Computed values

Calculations on monoclinic Ti₅Zr₃Si₄ in Pm, monoclinic with PET-OMat-S (machine-learned potential) yield a transverse speed of sound in a polycrystal of 4.137 km/s and an elastic Debye temperature of 528.9 K.

With DFT (PBEsol), we obtain for Ti4NbMo3Fe4 in P2/m a volume of 14.3 Å³/atom.

Calculations on orthorhombic Hg₅Se₂Te₃ in Imm2, orthorhombic with Stillinger-Weber (force field) yield an elastic Debye temperature of 147.7 K.

With SevenNet-0 (machine-learned potential), we obtain for a neutral platinum antisite on the selenium site (site 2 of 3) in trigonal Pt₃TeS₂Se₃ in P3m1, trigonal (36-atom host supercell, chemical potentials taken from the elemental phases) (remark: doubtful: it includes the strain energy of another functional's geometry) a defect formation energy of 1.14 eV.

With MS-PBEl, we obtain for the (100) surface plane of orthorhombic Bi₂MgBa₂ in Cmc2₁, orthorhombic (7.5 Å thick layer) an electron affinity of 3.03 eV.

With HSE06 hybrid DFT, we obtain for Li substituting for Pt in L11 PtCu in R-3m (1 in 16) a substitution energy of 0.01 eV.

Calculations on the (010) surface plane of monoclinic HgMgS₂ in Cm, monoclinic (10.3 Å thick layer) with HSE06 hybrid DFT yield a computed smallest direct gap of 2.640 eV.

With r2SCAN+SOC, we obtain for the (112̄0) surface plane of rhombohedral WVNb₂C₃ in R3m, rhombohedral (7.7 Å thick layer) a density of states within about 0.2 eV of the Fermi level of 0.475 states/eV per atom.

With DFT (PBEsol), we obtain for Cs substituting for K in K2HfTaO6 in Fm-3m (1 in 8) a substitution energy of 0.97 eV.

With HSE06 hybrid DFT, we obtain for orthorhombic Ag₂GeS₂Te in Cmc2₁, orthorhombic a density of 5.217 g/cm³, a mean distance to the nearest neighbour of 2.383 Å, a lattice constant a of 12.09 Å, a lattice constant b of 7.293 Å, a lattice constant c of 6.934 Å and a mean distance from Te to its 4 nearest neighbours of 2.736 Å.

Calculations on a neutral silicon antisite on the nickel site (4-fold site) in tetragonal ZnNi₃La₂Si₄ in P4̄m2, tetragonal (30-atom host supercell, chemical potentials taken from the elemental phases) with r2SCAN meta-GGA yield a defect formation energy of 0.43 eV.

With HSE06 hybrid DFT, we obtain for orthorhombic FeRuP₂ in Pmc2₁, orthorhombic a largest spin moment on one atom of 0.011 μB.

With r2SCAN+D3(BJ), we obtain for triclinic TaHfSe₂Te₂ in P1̄, triclinic a lattice constant a of 3.708 Å, a lattice constant b of 6.440 Å and a lattice constant c of 13.62 Å.

Calculations on Ti3Pt4Si4 in C2/m with r2SCAN meta-GGA yield a lattice constant a of 7.808 Å, a lattice constant b of 12.64 Å and a lattice constant c of 3.891 Å.

Calculations on Al substituting for Co in CoAuSn6 in R-3 (1 in 4) with DFT (PBEsol) yield a density of states within about 0.4 eV of the Fermi level of 0.460 states/eV per atom.

With DFT (PBEsol), we obtain for rhombohedral Ga₄InNAs₄ in R3m, rhombohedral a lowest optical phonon at the zone centre (negative if imaginary) of 39.11 cm⁻¹.

With rVV10, we obtain for a 2D sheet of monoclinic ditin trisulfide in P2₁/m, monoclinic (1-layer) an energy of formation of -0.38 eV/atom.

With rev-vdW-DF2, we obtain for KSrRhH6 in F-43m a mean electron mass of 0.60 m_e.

Calculations on the (112̄0) surface plane of rhombohedral Al₅P₃AsSb in R3m, rhombohedral (6.0 Å thick layer) with HSE06 hybrid DFT yield a computed band gap of 0.62 eV.

With r2SCAN meta-GGA, we obtain for orthorhombic Sn₂CdPd₃Gd₃ in Amm2, orthorhombic (remark: doubtful: it includes the strain energy of another functional's geometry) an energy of formation of -0.84 eV/atom.

Calculations on a neutral indium antisite on the rhodium site in tetragonal InCu₂Rh in I4̄m2, tetragonal (32-atom host supercell, chemical potentials taken from the elemental phases) with vdW-DF3-opt1 (remark: doubtful: it includes the strain energy of another functional's geometry) yield a defect formation energy of 1.51 eV.

Calculations on a neutral vacant copper site in tetragonal CuRu₂O₆ in P4₂/mnm, tetragonal (36 atoms per supercell) with HSE06 hybrid DFT (remark: doubtful: the run may have ended in a false, metastable or unconverged electronic or spin state) yield a density of states within about 0.4 eV of the Fermi level of 0.350 states/eV per atom.

Calculations on S substituting for Se (next to 3 Cd and 1 Mg) in MgCd6ZnSe8 in I-4m2 (1 in 16) with HSE06 hybrid DFT yield a computed widest gap near the Fermi level of 1.794 eV and a computed gap between filled and empty levels of 1.794 eV.

With DFT (PBEsol), we obtain for silicon substituting for nickel in delta-Ni₂Al₃ in P3̄m1, trigonal (1/18 substitution) a substitution energy of 1.54 eV.

Calculations on trigonal RuSr₃Sb₂O₆ in P3̄m1, trigonal with r2SCAN meta-GGA yield a density of 6.301 g/cm³, a mean distance to the nearest neighbour of 2.193 Å, a lattice constant a of 5.657 Å, a lattice constant c of 6.690 Å and a mean distance from Sr to its 6 nearest neighbours of 2.719 Å.

Calculations on a neutral boron antisite on the cobalt site (3-fold site) in rhombohedral Co₁₂CeB₆ in R3̄m, rhombohedral (38-atom host supercell, chemical potentials taken from the elemental phases) with r2SCAN meta-GGA (remark: doubtful: it includes the strain energy of another functional's geometry) yield a defect formation energy of 1.09 eV.

With PET-OMat-S (machine-learned potential), we obtain for La2Sc2Ge2N in I4/mmm (remark: without LO-TO splitting) a top optical phonon of 436 cm-1.

With DFT (PBEsol), we obtain for hexagonal Al₃FeZr₃Si₂ in P6̄2m, hexagonal a density of states within about 0.2 eV of the Fermi level of 0.691 states/eV per atom, a shear modulus (Hill average) of 86.22 GPa, a Young's modulus (Hill average) of 214.5 GPa, an elastic constant C11 of 225.9 GPa, an elastic constant C12 of 90.37 GPa and an elastic constant C13 of 96.19 GPa.

Calculations on the (110) surface plane of tetragonal Ni₄Co in I4/m, tetragonal (11.6 Å thick layer) with r2SCAN+rVV10 yield a work function of 4.42 eV.

With TM, we obtain for FeOsIn6 in Pmn21 (remark: doubtful: it includes the strain energy of another functional's geometry) an energy of formation of 0.05 eV/atom.

Calculations on YSc4InN6 in Pm with DFT (PBEsol) yield a computed widest gap near the Fermi level of 0.464 eV and a computed gap between filled and empty levels of 0.464 eV.

With MS-PBEl, we obtain for Hf2Cu2GeSiBiSb in I212121 a density of states within about 0.4 eV of the Fermi level of 0.273 states/eV per atom.